DFT results

| Compound | System | Theory | Remark | Zero-point energy correction to the pre-reaction complex energy (relative to the free gas and the empty glass) [eV] | Zero-point vibrational energy correction to the reaction energy (isolated molecule and bare glass as reactants) [eV] |
|---|---|---|---|---|---|
| hydrogenated amorphous silicon carbide (SiC:H) with 42% H (modelled as Si40C44H60) | reaction Si-C + HBr → Si-Br + H-C of one molecule with one Si-C bond, at one 1.92 Å bond picked as typical, with the attacked Si bonded to 4 C, and the leaving C to 2 H and 2 Si at angles of 103°, 109° and 120° to the bond | r2SCAN+rVV10 | the glass is a bond-switching model | 0.09 | 0.20 |